| formula | case | functional | remark | result |
|---|---|---|---|---|
| amorphous 1:3:6 indium-gallium-zinc oxide | O atom (neighbours Zn at 2.03 Å (which has 4 O), In at 2.08 Å (5 O), Zn at 2.09 Å (5 O), In at 2.20 Å (6 O)), quenched, defect-free, sample ID 5, 1 eV broadening applied, energy calibrant: measured ZnO peak | r2SCAN with a full core hole | not checked against measurements; a learned potential made the glass | peak cross-section of the O K-edge absorption (1st of 2 peaks) 0.94 Mb; peak cross-section of the O K-edge absorption (2nd of 2 peaks) 0.73 Mb |
| amorphous In-Zn mixed oxide with a molar In-to-Zn ratio of 1:5 | O atom (of a hydroxyl; neighbours Zn at 1.99 Å (which has 4 O), Zn at 2.00 Å (4 O), Zn at 2.08 Å (4 O); H at 0.977 Å; 0.98 Å from the defect) at interstitial H (charge +1; as a hydroxyl; nearest metals Zn at 2.5 Å, Zn at 2.5 Å, Zn at 2.5 Å, Zn at 2.6 Å and Zn at 2.7 Å), spectrum broadened by 1 eV, photon energies calibrated using the experimental ZnO peak | LAK with a full core hole on r2SCAN geometries | not checked against measurements; a learned potential made the glass | peak cross-section of the O K-edge absorption (1st of 3 peaks) 1.13 Mb; peak cross-section of the O K-edge absorption (2nd of 3 peaks) 1.14 Mb; peak cross-section of the O K-edge absorption (3rd of 3 peaks) 0.50 Mb |
| amorphous Ga-Zn mixed oxide with a molar Ga-to-Zn ratio of 2:1 | O atom (neighbours Ga at 1.86 Å (which has 4 O), Zn at 1.98 Å (4 O), Zn at 2.00 Å (5 O)), quenched, defect-free, sample ID 3, 1 eV broadening applied, energy calibrant: measured ZnO peak | LAK with a full core hole on r2SCAN geometries | not checked against measurements; a learned potential made the glass | peak cross-section of the O K-edge absorption (1st of 4 peaks) 0.85 Mb; peak cross-section of the O K-edge absorption (2nd of 4 peaks) 0.87 Mb; peak cross-section of the O K-edge absorption (3rd of 4 peaks) 0.74 Mb; peak cross-section of the O K-edge absorption (4th of 4 peaks) 0.47 Mb |
| amorphous Ga-Zn mixed oxide with a molar Ga-to-Zn ratio of 5:1 | O atom (neighbours Ga at 1.82 Å (which has 4 O), Ga at 1.84 Å (4 O), Ga at 1.98 Å (5 O)), quenched, defect-free, sample ID 1, 1 eV broadening applied, energy calibrant: measured ZnO peak | r2SCAN with half a core hole | not checked against measurements; a learned potential made the glass | peak cross-section of the O K-edge absorption (1st of 3 peaks) 0.81 Mb; peak cross-section of the O K-edge absorption (2nd of 3 peaks) 1.14 Mb; peak cross-section of the O K-edge absorption (3rd of 3 peaks) 1.05 Mb |
| amorphous In-Zn oxide (In:Zn = 2:1) | O atom (neighbours Zn at 1.99 Å (which has 4 O), In at 2.03 Å (5 O), In at 2.09 Å (6 O), In at 2.23 Å (6 O)), defect-free, quenched sample 6, 1 eV broadening, energy scale calibrated to ZnO's measured peak | LAK with a full core hole on r2SCAN geometries | not checked against measurements; a learned potential made the glass | peak cross-section of the O K-edge absorption (1st of 3 peaks) 0.85 Mb; peak cross-section of the O K-edge absorption (2nd of 3 peaks) 0.88 Mb; peak cross-section of the O K-edge absorption (3rd of 3 peaks) 0.68 Mb |
| amorphous InGaZnO4 of low density (5.24 g/cm³) | O atom (neighbours Zn at 1.92 Å (which has 4 O), Zn at 1.97 Å (4 O), Zn at 2.13 Å (4 O), In at 2.17 Å (6 O)), defect-free, quenched sample 5, 1 eV broadening, energy scale calibrated to ZnO's measured peak | LAK with a full core hole on r2SCAN geometries | not checked against measurements; a learned potential made the glass | peak cross-section of the O K-edge absorption (1st of 2 peaks) 1.14 Mb; peak cross-section of the O K-edge absorption (2nd of 2 peaks) 0.47 Mb |
| amorphous 3:1:1 indium-gallium-zinc oxide | O atom (neighbours In at 2.05 Å (which has 6 O), In at 2.12 Å (6 O), In at 2.15 Å (6 O), In at 2.53 Å (6 O)), quenched, defect-free, sample ID 7, 1 eV broadening applied, energy calibrant: measured ZnO peak | LAK with a full core hole on r2SCAN geometries | not checked against measurements; a learned potential made the glass | peak cross-section of the O K-edge absorption (1st of 2 peaks) 1.10 Mb; peak cross-section of the O K-edge absorption (2nd of 2 peaks) 0.79 Mb |
| amorphous 2:1:3 indium-gallium-zinc oxide | O atom (neighbours Zn at 1.87 Å (which has 3 O), Zn at 1.98 Å (4 O), Zn at 2.04 Å (4 O), Zn at 2.07 Å (5 O); 2.93 Å from the defect) at an O vacancy (charge +2; the missing O was bonded to 2 Ga and 1 Zn; nearest metals Ga at 1.4 Å, Zn at 2.2 Å, Ga at 2.5 Å, Zn at 2.7 Å and Zn at 2.8 Å), spectrum broadened by 1 eV, photon energies calibrated using the experimental ZnO peak | r2SCAN with half a core hole | not checked against measurements; a learned potential made the glass; includes a lasting rearrangement of the glass | peak cross-section of the O K-edge absorption (1st of 3 peaks) 0.89 Mb; peak cross-section of the O K-edge absorption (2nd of 3 peaks) 1.37 Mb; peak cross-section of the O K-edge absorption (3rd of 3 peaks) 0.59 Mb |